a-HfAl2O5, reaction Al-O + HF → Al-F + H-O of one molecule with one Al-O bond, in the product state for one representative 1.84 Å Al–O bond, attacked Al initially coordinated by 6 O, leaving O by 3 Al at 98° and 105° to that bond by r²SCAN+rVV10 (remark: a learned potential made the glass; other bonds change too; the molecule splits at another bond first; the attacked bond doesn't fully break) => distance of the departing oxygen atom from the attacked aluminum atom 2.13 Å, Al–F distance (attacked atom to the molecule's F) 1.82 Å, r(F_mol···H_transferred) 3.58 Å, internuclear distance r from the migrating H to the leaving-group O 0.98 Å
a-Al2SiO5, reaction Al-O + H2O → Al-OH + H-O of one molecule with one Al-O bond, at one 1.87 Å bond picked as typical, with the attacked Al bonded to 5 O, and the leaving O to 4 Al at angles of 84°, 123° and 138° to the bond, with the molecule beside it, before it reacts by r²SCAN+rVV10 (remark: a learned potential made the glass; other bonds change too) => distance of the departing oxygen atom from the attacked aluminum atom 1.85 Å, Al–O distance (attacked atom to the molecule's O) 3.30 Å, r(O_mol···H_transferred) 1.00 Å, internuclear distance r from the migrating H to the leaving-group O 2.44 Å
a-Zr2Al2O7, reaction Al-O + HF → Al-F + H-O of one molecule with one Al-O bond, at one 1.85 Å bond picked as typical, with the attacked Al bonded to 6 O, and the leaving O to 2 Al and 1 Zr at angles of 111° and 114° to the bond, in the product by r²SCAN+rVV10 (remark: a learned potential made the glass; other bonds change too; the molecule falls apart with no barrier; the attacked bond doesn't fully break) => distance of the departing oxygen atom from the attacked aluminum atom 1.94 Å, Al–F distance (attacked atom to the molecule's F) 1.86 Å, r(F_mol···H_transferred) 2.29 Å, internuclear distance r from the migrating H to the leaving-group O 1.01 Å
amorphous Al2O3, reaction Al-O + HCl → Al-Cl + H-O of one molecule with one Al-O bond, at one 1.77 Å bond picked for a low transition state, with the attacked Al bonded to 4 O, and the leaving O to 3 Al at angles of 91° and 138° to the bond, with the molecule beside it, before it reacts by r²SCAN+rVV10 (remark: a learned potential made the glass; other bonds change too) => distance of the departing oxygen atom from the attacked aluminum atom 1.81 Å, Al–Cl distance (attacked atom to the molecule's Cl) 2.72 Å, r(Cl_mol···H_transferred) 1.35 Å, internuclear distance r from the migrating H to the leaving-group O 1.68 Å
a-Al3O3N, reaction Al-O + H2O → Al-OH + H-O of one molecule with one Al-O bond, at one 1.84 Å bond picked as typical, with the attacked Al bonded to 3 O and 1 N, and the leaving O to 3 Al at angles of 112° and 141° to the bond, in the product by r²SCAN+rVV10 (remark: a learned potential made the glass; other bonds change too; the molecule falls apart with no barrier) => distance of the departing oxygen atom from the attacked aluminum atom 3.06 Å, Al–O distance (attacked atom to the molecule's O) 1.85 Å, r(O_mol···H_transferred) 1.53 Å, internuclear distance r from the migrating H to the leaving-group O 0.99 Å